Computed values

Task: estimate the PET-MAD-S 1.6 (machine-learned potential) result for FrKF2 in R-3m, No. 166.
Answer: average volume per atom 24.5 Å^3/atom

Task: estimate the DFT-r2SCAN result for Mg2CuAl in Amm2, No. 38.
Answer: average volume per atom 17.5 Å^3/atom